Simulation summary

compound, space group, system, method, result
alpha-MoTe2, -, Au_Mo center, r²SCAN+rVV10, "net atomic charge of Au from Bader analysis, defect charge state +1 -0.38 e; net atomic charge of Au from Bader analysis, defect charge state 0 -0.39 e; net atomic charge of Au from Bader analysis, defect charge state -1 -0.38 e"
HfZrO4, P21, "Au on Hf's site, an ordered alloy", r2SCAN, "net atomic charge of Au from Bader analysis, defect charge state +1 1.68 e; net atomic charge of Au from Bader analysis, defect charge state 0 1.43 e; net atomic charge of Au from Bader analysis, defect charge state -1 1.23 e; net atomic charge of Au from Bader analysis, defect charge state -2 0.94 e; net atomic charge of Au from Bader analysis, defect charge state -3 0.43 e"
Ga3AlP4, P-43m, "Au on Al's site, an ordered alloy", r2SCAN, "net atomic charge of Au from Bader analysis, defect charge state -1 -0.19 e; net atomic charge of Au from Bader analysis, defect charge state -2 -0.27 e"
α-tellurium dioxide, -, substitutional gold impurity at the tellurium site, r2SCAN, "net atomic charge of Au from Bader analysis, defect charge state +1 1.23 e; net atomic charge of Au from Bader analysis, defect charge state -1 1.18 e; net atomic charge of Au from Bader analysis, defect charge state -2 0.90 e; net atomic charge of Au from Bader analysis, defect charge state -3 0.47 e; net atomic charge of Au from Bader analysis, defect charge state -5 0.37 e"